DFT results

formula  symmetry  system  functional  remark  surface energy σ [J m-2]  experimental value
GeN2Zn  No. 160  (11-20) surface, slab thickness = 6.4 Å  SevenNet-l3i5+D3(BJ) (machine-learned potential)  -  1.5  -
AsPSnZn  No. 9  (010) surface, slab thickness = 12.2 Å  DFT (PBEsol)  -  0.7  -
CGeSi2  No. 156  (11-20) surface, slab thickness = 3.4 Å  DFT (PBEsol)  -  0.5  -
pyrite-type AuSb2  -  (001) surface, slab thickness = 10.0 Å  PBE+D4  doubtful: it includes the strain energy of another functional's geometry  0.7  -
MgO  Fm-3m  (001) surface, 16.8 Å film  DFT (PBE)  doubtful: it includes the strain energy of another functional's geometry  0.8  surface energy 1.2 J/m² ((001) face, extrapolated to 0 K, cleavage or contact angle)
CuO  No. 186  (10-10) surface, slab thickness = 8.0 Å  DFT (PBEsol)  -  0.6  -
Ge5SSe2Te2  No. 160  (11-20) surface, slab thickness = 4.0 Å  DFT (PBEsol)  -  0.3  -
O6Pb2TiZr  No. 38  (010) surface, slab thickness = 4.0 Å  DFT (PBEsol)  -  1.1  -
MnP-type NiSi  -  (100) surface, slab thickness = 10.3 Å  DFT (PBEsol)  doubtful: it includes the strain energy of another functional's geometry  2.6  -
In3P2Sb  No. 44  (010) surface, slab thickness = 12.9 Å  r2SCAN+D3(BJ)  doubtful: it includes the strain energy of another functional's geometry  0.8  -
tetragonal AgGaS2  -  (110) surface, slab thickness = 6.1 Å  vdW-DF  doubtful: it includes the strain energy of another functional's geometry  0.5  -
rock-salt CsF  -  (110) surface, slab thickness = 10.5 Å  DFT (LDA)  doubtful: it includes the strain energy of another functional's geometry  0.4  -
beta-BW  -  (001) surface, slab thickness = 7.8 Å  DFT (PBE)  -  3.4  -
Ru2TaV  No. 123  (110) surface, slab thickness = 10.3 Å  WC  doubtful: it includes the strain energy of another functional's geometry  2.9  -
MoN2V  No. 194  (11-20) surface, slab thickness = 4.2 Å  DFT (LDA)  -  3.2  -
β-Ga2O3  No. 12  (110) surface, slab thickness = 6.0 Å  DFT (PBEsol)  doubtful: it includes the strain energy of another functional's geometry  1.2  -
O4SiSn  No. 113  (100) surface, slab thickness = 6.7 Å  DFT (PBE)  doubtful: it includes the strain energy of another functional's geometry  0.9  -
As3In6P2Sb  No. 157  (10-10) surface, slab thickness = 12.9 Å  SevenNet-l3i5 (machine-learned potential)  -  0.5  -
BrKO3  No. 160  (11-20) surface, slab thickness = 12.1 Å  DFT (PBE)  -  0.1  -
chalcopyrite CuInS2  I-42d  (110) surface, 3.9 Å film  revPBE  -  0.3  -
C4Hf2WZr  No. 12  (010) surface, slab thickness = 4.8 Å  PET-MAD-S 1.6 (machine-learned potential)  -  3.5  -
InN2Sc  No. 12  (100) surface, slab thickness = 20.6 Å  DFT (PBE)  doubtful: it includes the strain energy of another functional's geometry  0.8  -
ZrCu2Cd  Fm-3m  (110) surface, 9.1 Å film  DFT (PBE)  -  1.5  -
W2Mo5  C2/m  (001) surface, 10.3 Å film  DFT (PBEsol)  -  3.7  -
MnFe6  C2/m  (001) surface, 11.3 Å film  MEAM (force field)  -  2.3  -
NiPt  P-6m2  (11-20) surface, 6.7 Å film  PET-OMat-S (machine-learned potential)  -  2.2  -
PdPtS2  No. 10  (100) surface, slab thickness = 9.2 Å  MACE-MPA-0 (machine-learned potential)  -  0.7  -
Al4GaN5  No. 12  (100) surface, slab thickness = 16.8 Å  DFT (LDA)  doubtful: it includes the strain energy of another functional's geometry  4.3  -
HgSn3  P63/mmc  (0001) surface, 8.2 Å film  DFT (r2SCAN)  doubtful: it includes the strain energy of another functional's geometry  0.3  -
Bi3Na  No. 194  (0001) surface, slab thickness = 5.6 Å  PBE+D3(BJ)  doubtful: it includes the strain energy of another functional's geometry  0.5  -
Bi2O2Se  No. 139  (101) surface, slab thickness = 7.5 Å  DFT (r2SCAN)  doubtful: it includes the strain energy of another functional's geometry  0.5  -
Al4MoRu  No. 65  (100) surface, slab thickness = 4.5 Å  DFT (PBE)  -  1.6  -